Within B3LYP, matlockite-type SrFBr [P4/nmm] is found to have a calculated bandgap of 6.8 eV.

PdAuSn2 [P-3m1] (+1.5% uniaxial strain along [0001]) was studied in revPBE, where its calculated bandgap equals 0.0 eV.

Within RPBE, TiSi3O8 [C2] is found to have a calculated bandgap of 4.2 eV.

Within HSE06@PBE, alpha-Ge₃N₄ ((112̄0) biaxial strain, ε = +3%) is found to have a calculated bandgap of 3.3 eV.